Computed values

| formula | space group | functional | result | lab value |
|---|---|---|---|---|
| CrAg3F6 | P21/c, #14 | r2SCAN | atomic volume 13.7 Å^3/atom | - |
| Ru2CoSc2Si | Cmcm, #63 | PBEsol | atomic volume 14.7 Å^3/atom | - |
| zinc-blende magnesium telluride | - | r2SCAN | crystallographic density Dx 3.73 g/cm³; energy above the lowest-energy combination of other phases -525 meV/atom; atomization energy per atom 3.05 eV atom⁻¹ | MgTe (phase not stated): cohesive energy = 571 kJ/mol, or 2.96 eV per atom (heats of formation); MgTe (wurtzite, P63mc): density = 3.85 g/cm³ |
| ZnSe | P-3m1 | r2SCAN | crystallographic density Dx 3.51 g/cm³; energy above the lowest-energy combination of other phases 191 meV/atom; atomization energy per atom 2.66 eV atom⁻¹ | ZnSe (F-43m): cohesive energy = 2.58 eV per atom (heats of formation); ZnSe (zincblende, F-43m): density = 5.262 g/cm³ |
| ZnLi2GeTe4 | I-42m, #121 | r2SCAN+rVV10 | magnetization M 0.00 μB per atom | - |
| SrMgSbCl | R-3m | r2SCAN+rVV10 | shear modulus of elasticity 24 GPa; elastic modulus 59 GPa | - |
| Bi2Ti2O7 | Ima2 | r2SCAN | magnetization M 0.00 μB per atom | - |
| AlZnZrGe | Pmmm, #47 | r2SCAN | atomic volume 16.9 Å^3/atom | - |